KTlCdF6 (P312, trigonal) | r2SCAN | volume 18 Å³ per atom
Cs2BrClF8 (Immm, orthorhombic) | r2SCAN shifted to the HSE06 gap | onset of direct absorption at 1 per μm 5.98 eV | calculated onset above band gap 0.77 eV | onset of direct absorption at 10 per μm 6.46 eV | direct absorption at 589 nm 0.00 per μm | efficiency of an ideal solar cell 0.5 μm thick by direct absorption 0.0 %
MnPdSb4 (P2/m, monoclinic) | r2SCAN | nearest neighbours (Pd–Sb) 2.68 Å | nearest neighbours (Mn–Sb) 2.69 Å
V3Rh2Pd3 (Immm, orthorhombic) | r2SCAN | states at the Fermi level per eV per atom of its element (V 3d) 1.15 | states at the Fermi level per eV per atom of its element (Rh 4d) 0.51 | states at the Fermi level per eV per atom of its element (Pd 4d) 0.29
Ag4Mn3Te8 (R-3m) | r2SCAN+rVV10 | site moments (Mn) 3.95 μB
Y3Ru2Ge (P4/mmm) | r2SCAN | colour CIELAB (L*) 77 | colour CIELAB (a*) 2 | colour CIELAB (b*) 8 | colour CIELAB (C*) 9
PtC10N2H8Cl2F2 (P-1, triclinic) | r2SCAN + spin-orbit coupling | r2SCAN gap with the coupling 2.42 eV
PtAu2Zn3 (C2/c, monoclinic) | r2SCAN | permittivity at 633 nm (ε1) -5.7 | permittivity at 633 nm (ε2) 18
C14H18F2N6O6 (P-1, triclinic) | r2SCAN+rVV10 | electron density of states mass 7.2 m_e | effective density of conduction states at 300 K 4.8e+20 per cm³ | distance to the next conduction band 0.22 eV | hole mass 23 m_e | hole density of states mass 15 m_e | effective density of valence states at 300 K 1.4e+21 per cm³
antimonselite (Sb2Se3) | r2SCAN+rVV10 shifted to the HSE06 gap | refractive index at 589 nm (along a) 3.78 | refractive index at 589 nm (along b) 3.92 | refractive index at 589 nm (along c) 3.70 [measured: refractive index 4.939 (at 800 nm, crystalline state, ellipsometry), refractive index 4.05 (at 1550 nm, crystalline state, ellipsometry)]
C16H12O2S2 (P2_1/c, monoclinic) | r2SCAN+rVV10 shifted to the HSE06 gap | onset of direct absorption at 1 per μm 3.42 eV | calculated onset above band gap 0.00 eV | onset of direct absorption at 10 per μm 3.49 eV | direct absorption at 589 nm 0.00 per μm | efficiency of an ideal solar cell 0.5 μm thick by direct absorption 1.6 %
Cs3Cr2Br7 (I4/mmm, tetragonal) | r2SCAN | Curie temperature 400 K | mean field temperature 720 K | Curie Weiss temperature 720 K | magnon bandwidth 182 meV
La5CuZn4 (P4/mmm, tetragonal) | r2SCAN (remark: metallic, and in good metals electrons carry most of the heat) | bulk over shear modulus 2.03 | longitudinal sound speed 3.59 km/s | transverse sound speed 1.96 km/s | mean sound speed 2.18 km/s | Debye temperature 219 K | minimum lattice thermal conductivity 0.48 W/(m K)
Mn2TiSb (Fm-3m, cubic) | r2SCAN | colour CIELAB (L*) 79 | colour CIELAB (a*) -1 | colour CIELAB (b*) 4 | colour CIELAB (C*) 4
NpPtSb (F-43m, cubic) | r2SCAN | sizes of spin moments (with spin-orbit coupling, Np) 3.44 μB
LiB6O9F (Pna2_1, orthorhombic) | r2SCAN | nearest neighbours (B–O) 1.34 Å | nearest neighbours (B–F) 1.44 Å | nearest neighbours (Li–O) 1.96 Å